First-principles data

With transition-state theory on ωB97M-V//r²SCAN+rVV10, we obtain for the reaction O-H* + Hf(NMe2)4 → O-Hf(NMe2)3* + HNMe2 (Hf(NMe2)4 = tetrakis(dimethylamido)hafnium) at a full inhibitor layer of benzotriazole (bound by benzotriazole + OH* → C6H4N3* + H2O; 4.2 per nm²) on amorphous HfO2 with 6.7 OH per nm² (1.19 nm² cell, gas at 10 Pa) (remark: not checked against measurements; a higher saddle may lie on the way; a surface atom is drawn up, over an unknown barrier; an unconfirmed saddle; one patch of a glass that a learned potential made; with estimated vibrations) a log10 of the rate constant of the reaction from the adsorbed state in s⁻¹ (250 °C) of -23.7.